Computed values

At the SOGGA level, a neutral B vacancy in HZn2BO4 in P21 (32-atom cell) shows a total spin moment per cell of 1 μ_B and a maximum local spin moment of 0.575 μ_B.
At the DFT (LDA) level, the point defect Zn_Pb in pyrite-type PbO2 (25% Zn-doped) shows a total spin moment per cell of 2.016 μ_B and a maximum local spin moment of 0.355 μ_B.
At the MVS level, the point defect Ga_Zn (site 3 of 3) in Zn3PBrI2 in Pm (substituted fraction x = 1/12) shows a total spin moment per cell of 0.999 μ_B and a maximum local spin moment of 0.307 μ_B.
According to OFR2, the point defect F_O (6-fold site) in Ba2HoTaO6 in I4/m (16.7% F-doped) (remark: doubtful) has a total spin moment per cell of 3.179 μ_B and a maximum local spin moment of 3.490 μ_B.
At the DFT (LDA) level, the point defect As_S (site 3 of 3) in Y3MnAlS7 in P6_3 (substituted fraction x = 1/14) (remark: not the ground state; doubtful: the moment doesn't fit the electron count, so bands are partly filled on this k-mesh) shows a total spin moment per cell of 8.501 μ_B and a maximum local spin moment of 3.830 μ_B.
According to SOGGA11, Sr substituting for Y (6-fold site) in MgY2O4 in Imma (1 in 8) has a total spin moment per cell of 0.979 μ_B and a maximum local spin moment of 0.125 μ_B.
According to GAM, the point defect Ni_V in scheelite-type YVO4 in I4_1/a (10% Ni-doped) (remark: doubtful: the cells may be in different spin or electronic states, so their differences needn't come from the stated change) has a total spin moment per cell of 2.999 μ_B and a maximum local spin moment of 1.341 μ_B.
According to r2SCAN+D4, the point defect As_Te (site 1 of 4) in Cd7Se3Te4 in R3m (substituted fraction x = 1/12) (remark: doubtful) has a total spin moment per cell of 0.303 μ_B and a maximum local spin moment of 0.070 μ_B.
At the DFT-PBEsol level, a neutral Te-on-At antisite (5-fold site) in Rb2TeAt6 in I4/m (36-atom cell) shows a total spin moment per cell of 0.945 μ_B and a maximum local spin moment of 0.289 μ_B.
According to r2SCAN+D3(BJ)-ATM, the point defect Re_W in wolframite-type ZnWO4 (substituted fraction x = 1/4) has a total spin moment per cell of 1 μ_B.
At the DFT-r2SCAN level, the point defect Vac_S^× in RbLaS2 in R-3m (supercell of 28 atoms) (remark: doubtful: the moment doesn't fit the electron count, so bands are partly filled on this k-mesh) shows a total spin moment per cell of 0.750 μ_B and a maximum local spin moment of 0.040 μ_B.
According to DFT-r2SCAN, a neutral H interstitial in InCrGaF6 in C2 (27-atom cell) has a total spin moment per cell of 11 μ_B and a maximum local spin moment of 3.267 μ_B.
At the PBEsol+U level, the point defect S_O (2-fold site) in Sc2V2O7 in C2/m (14.3% S-doped) shows a total spin moment per cell of 2 μ_B and a maximum local spin moment of 1.106 μ_B.
According to DFT-PBEsol, the point defect Cd_Al in AlSnO3 in P-31m (substituted fraction x = 1/6) has a total spin moment per cell of 1 μ_B and a maximum local spin moment of 0.133 μ_B.
At the r2SCAN+D3(BJ) level, Sb substituting for Se (site 1 of 3) in In4Se3S in Imm2 (1 in 12) shows a total spin moment per cell of 0.926 μ_B and a maximum local spin moment of 0.223 μ_B.
At the r2SCAN+rVV10 level, the point defect Mo_Pb in tetragonal PbO (substituted fraction x = 1/16) shows a total spin moment per cell of 2 μ_B.
According to DFT-PBEsol, V substituting for Ti in SrTiF6 in Fm-3m (1 in 4) has a total spin moment per cell of 1 μ_B and a maximum local spin moment of 0.942 μ_B.
At the DFT-PBEsol level, W substituting for Cu in 2H-YCuO2 in P63/mmc (1 in 8) shows a total spin moment per cell of 1 μ_B and a maximum local spin moment of 0.390 μ_B.
At the Hartree-Fock level, the point defect Rh_Cu in Cu2CdSiS4 in Pmn2_1 (substituted fraction x = 1/8) shows a total spin moment per cell of 2 μ_B and a maximum local spin moment of 1.614 μ_B.
According to AM05, the point defect S_Ag^× in YAgS2 in P3m1 (supercell of 36 atoms) (remark: doubtful: the moment doesn't fit the electron count, so bands are partly filled on this k-mesh) has a total spin moment per cell of 0.738 μ_B and a maximum local spin moment of 0.168 μ_B.
At the vdW-DF2 level, Ru substituting for Pt in FePt2Ni in P4/mmm (1 in 16) (remark: doubtful) shows a total spin moment per cell of 35.07 μ_B.
According to DFT-r2SCAN, the point defect Vac_Ni^× in cubic perovskite KNiF3 (supercell of 40 atoms) has a total spin moment per cell of 0.001 μ_B and a maximum local spin moment of 1.711 μ_B.
At the DFT-r2SCAN level, the point defect Bi_Si in Co3Al3Si in R-3m (substituted fraction x = 1/4) (remark: doubtful) shows a total spin moment per cell of 5.888 μ_B.
According to AM05, the point defect Mg_Li in LiO in C2/m (substituted fraction x = 1/24) has a total spin moment per cell of 0.999 μ_B and a maximum local spin moment of 0.408 μ_B.
At the N12 level, a neutral O interstitial in MgMnCo3O8 in C2 (26-atom cell) shows a total spin moment per cell of 7.999 μ_B and a maximum local spin moment of 2.579 μ_B.
At the DFT-PBEsol level, the point defect N_O (next to 2 Cd, 1 Ga and 1 In) in CdInGaO4 in Cm (substituted fraction x = 1/16) shows a total spin moment per cell of 1 μ_B and a maximum local spin moment of 0.517 μ_B.
According to optB88-vdW, a neutral Cd vacancy (site 2 of 2) in Mg3Cd2HgS6 in Cm (36-atom cell) (remark: doubtful: the moment doesn't fit the electron count, so bands are partly filled on this k-mesh) has a total spin moment per cell of 1.893 μ_B and a maximum local spin moment of 0.354 μ_B.
At the vdW-DF2 level, a neutral F vacancy (2-fold site) in CsMgTlF4 in I4mm (35-atom cell) shows a total spin moment per cell of 0.998 μ_B and a maximum local spin moment of 0.054 μ_B.
At the DFT-r2SCAN level, the point defect Sb_Se (next to 3 Mg and 1 Zn) in MgZn5S4Se2 in P3m1 (substituted fraction x = 1/6) shows a total spin moment per cell of 1 μ_B and a maximum local spin moment of 0.290 μ_B.
According to HSE06+D3(BJ), the point defect Pb_Ga (site 3 of 8) in Ga8Te4Se3S in P1 (substituted fraction x = 1/16) (remark: doubtful) has a total spin moment per cell of 0.500 μ_B and a maximum local spin moment of 0.075 μ_B.
At the DFT (LDA) level, the point defect Co_Zn (site 2 of 5) in ZnS in Cm (substituted fraction x = 1/15) shows a total spin moment per cell of 3 μ_B and a maximum local spin moment of 2.340 μ_B.
According to DFT-r2SCAN, Mn substituting for Sn in pyrite-type SnO2 in Pa-3 (1 in 16) has a total spin moment per cell of 3 μ_B and a maximum local spin moment of 2.758 μ_B.